Oxygen atoms randomly occupying nitrogen lattice sites in Ta2N (#164) (defect-to-lattice-site ratio 6.1:100, corresponding to 18% of the nitrogen positions) was studied in PBEsol (remark: a cell changed shape, which a film might not allow), where its root-mean-square displacement of the atoms from their lattice sites equals 0.20 Å and its largest principal strain against the perfect crystal at equal volume (in any cell, uncertain by up to 2 points) equals 12.7 %.

Within PBEsol, random vacancies on the V sublattice of VSi2 (#180) (defect-to-lattice-site ratio 3.2:100, corresponding to 10% of the vanadium positions) is found to have a root-mean-square displacement of the atoms from their lattice sites of 0.05 Å and a largest principal strain against the perfect crystal at equal volume (in any cell, uncertain by up to 2 points) of 0.3 %.